Mg2Si2AsP3 in C2, no. 5
functional: r²SCAN
powder d_eff: 36.9 pm/V
d_max for E(2ω) ∥ E(ω): 51.7 pm/V
Miller's ratio: 0.109 pm/V

CaPtP in Pmc21, no. 26
functional: r²SCAN with spin–orbit coupling
remark: The undoped crystal's own electrons and holes change the coefficient by 10 μV/K or more up to 10²⁰ per cm³ at 300 K, up to 10²⁰ at 600 K and up to 10²¹ at 900 K, and the second set's often at heavier doping and lower temperature too. Those values, of which some even have their sign reversed, hang on the overlap, and on giving electrons and holes the same relaxation time. r2SCAN can close a real gap. HSE06 gives these bands no gap
Seebeck coefficient S of the undoped material at 300 K: -23 μV/K
Seebeck coefficient S of the undoped material at 600 K: -33 μV/K
Seebeck coefficient S of the undoped material at 900 K: -43 μV/K

Lu3Au3Sb4 in I-43d, no. 220, temp. 300 K
functional: r²SCAN
ω at 50% κph accumulation: 24 cm^-1
ω at 90% κph accumulation: 72 cm^-1

AlSbSe4 in C2/m, at 600 K
functional: r²SCAN+rVV10
phonon frequency below which 50% of the heat is carried for a grain size of 100 nm: 59 cm^-1
phonon frequency below which 90% of the heat is carried for a grain size of 100 nm: 107 cm^-1

Ni7Zn6Ge2 in Fd-3m, no. 227
functional: r²SCAN
square root of the per-axis mean-square displacement (MSD) of Ni at 0 K: 0.044 Å
square root of the per-axis mean-square displacement (MSD) of Zn at 0 K: 0.042 Å
square root of the per-axis mean-square displacement (MSD) of Ge at 0 K: 0.041 Å

BeCdSn2As4 in I-42m, no. 121, holes
functional: r²SCAN with spin–orbit coupling
remark: The undoped crystal's own electrons and holes change the coefficient by 10 μV/K or more up to 10¹⁹ per cm³ at 600 K and up to 10²⁰ at 900 K, and the second set's often at heavier doping and lower temperature too. Those values, of which some even have their sign reversed, hang on the gap, and on giving electrons and holes the same relaxation time. r2SCAN usually makes a gap too narrow. HSE06 gives these bands a gap of 0.60 eV
Seebeck coefficient (1e+18 cm⁻³ doping, 300 K): 394 μV/K
Seebeck coefficient (1e+19 cm⁻³ doping, 300 K): 234 μV/K
Seebeck coefficient (1e+20 cm⁻³ doping, 300 K): 110 μV/K
Seebeck coefficient (1e+21 cm⁻³ doping, 300 K): 42 μV/K

Hf7ZrO16 in I-4m2, electrons
functional: HSE06 with spin–orbit coupling
Seebeck coefficient (1e+18 cm⁻³ doping, 900 K): -735 μV/K
Seebeck coefficient (1e+19 cm⁻³ doping, 900 K): -537 μV/K
Seebeck coefficient (1e+20 cm⁻³ doping, 900 K): -340 μV/K
Seebeck coefficient (1e+21 cm⁻³ doping, 900 K): -155 μV/K

BaAuVTe3 in P21/m, no. 11
functional: r²SCAN+rVV10
remark: has imaginary modes; without LO-TO splitting
highest phonon wavenumber at q = 0 (without LO–TO splitting): 197 cm^-1

cadmium metagermanate ilmenite, holes
functional: HSE06 with spin–orbit coupling
Seebeck coefficient (1e+18 cm⁻³ doping, 900 K): 917 μV/K
Seebeck coefficient (1e+19 cm⁻³ doping, 900 K): 719 μV/K
Seebeck coefficient (1e+20 cm⁻³ doping, 900 K): 521 μV/K
Seebeck coefficient (1e+21 cm⁻³ doping, 900 K): 323 μV/K

ThCu2Si2 in I4/mmm, no. 139
functional: PBEsol with spin–orbit coupling
ρ (I ∥ a) at 300 K: 20 μΩ-cm
resistivity ρc at T = 300 K: 30 μΩ-cm

Ba2Se3S in P1, at 300 K
functional: r²SCAN+rVV10
lattice thermal conductivity (κl) along [100]: 1.7 W/m-K
b-axis lattice thermal conductivity: 1.6 W/m-K
c-axis phonon thermal conductivity kph: 1.9 W/m-K

CuInGeS4 in I-4, no. 82
functional: r²SCAN
square root of the per-axis mean-square displacement (MSD) of Cu at 298 K: 0.130 Å
square root of the per-axis mean-square displacement (MSD) of In at 298 K: 0.107 Å
square root of the per-axis mean-square displacement (MSD) of Ge at 298 K: 0.098 Å
square root of the per-axis mean-square displacement (MSD) of S at 298 K: 0.107 Å